First-principles data

Calculations on a (110)-oriented Tl₃TaSe₄ surface (I4̄3m, #217) with band alignment (HSE06, as a correction to r2SCAN+rVV10) yield a limiting barrier from GaAs by HSE06 of 0.31 eV, a barrier for holes from GaAs by HSE06 at the most stable face of 0.31 eV and a barrier for electrons from GaAs by HSE06 at the most stable face of 1.03 eV. Calculations on a (0001)-oriented LiTbS₂ surface (R3̄m, #166) with band alignment (HSE06, as a correction to r2SCAN+rVV10) (remark: 4f levels left out) yield a limiting barrier from GaAs by HSE06 of -0.14 eV, a barrier for holes from GaAs by HSE06 at the most stable face of -0.14 eV and a barrier for electrons from GaAs by HSE06 at the most stable face of 1.38 eV.